GGA-PBE run on WTiN [P3m1] finished: formation enthalpy = -0.77 eV/atom
GGA-PBE run on rock-salt SrO [Fm-3m] finished: formation enthalpy = -2.71 eV/atom [experimental value: formation enthalpy = -141 kcal/mol (rock salt)]
PET-OMAD-S (machine-learned potential) run on GeSc2SeTe3 [Imm2] finished: formation enthalpy = -0.90 eV/atom
SevenNet-l3i5 (machine-learned potential) run on BiPtSb [R3] finished: formation enthalpy = -0.35 eV/atom
r²SCAN run on SnCuAgNi4Sb [I-4m2] (remark: doubtful: it includes the strain energy of another functional's geometry) finished: formation enthalpy = -0.05 eV/atom
MACE-MPA-0 (machine-learned potential) run on Sr4As2O [I4/mmm] finished: formation enthalpy = -1.65 eV/atom
PBE+D3 run on ordered K0.5Rb1.5SeBr3Cl3 [R3m] (remark: doubtful: it includes the strain energy of another functional's geometry) finished: formation enthalpy = -1.50 eV/atom
PBE+D3(BJ) run on SnSeS [Imma] (remark: doubtful: it includes the strain energy of another functional's geometry) finished: formation enthalpy = -0.44 eV/atom